Calculated properties

We ran r2SCAN+rVV10 on the reaction O-H* + O-Si(SiCl3)Cl2* → (O)2Si(SiCl3)Cl* + HCl (later ligand exchange; following O-H* + Si2Cl6 → O-Si(SiCl3)Cl2* + HCl; the grafted Si is bonded to one O of the surface; SiCl3 = trichlorosilyl) on amorphous InGaZnO4 with 6.9 OH per nm² (1.16 nm² cell) (remark: not checked against measurements; may be largely strain; one patch of a glass that a learned potential made) and found that its energy of reaction to the separated products is 0.26 eV, its ΔE(ads. products), pre-desorption reaction energy is -0.22 eV and its desorption energy of the gas-phase product is 0.47 eV. We ran r2SCAN ΔSCF on r2SCAN+rVV10 geometries on an N atom (in C8H22HfN3; bonded to 2 C and Hf; one of 2 alike) of the adsorbed product of the step O-Hf(NEt2)3* + NH3 → O-Hf(NH2)(NEt2)2* + HNEt2 (earlier: Hf(NEt2)4 binds at O-H and loses NEt2 as HNEt2) on (101) surface of α-cristobalite SiO₂ with a single-silanol density of 4.9 nm⁻² (coverage 0.61 × 10¹⁴ cm⁻²) (remark: not checked against measurements; the product may have lower forms) and found that its core-level N 1s binding-energy shift (relative to N bonded to 2 C and Hf in gaseous Hf(NEt2)4) is 0.23 eV, its initial-state part of the N 1s shift (relative to N bonded to 2 C and Hf in gaseous Hf(NEt2)4) is 0.66 eV and its final-state (screening) part of the N 1s shift (relative to N bonded to 2 C and Hf in gaseous Hf(NEt2)4) is -0.43 eV.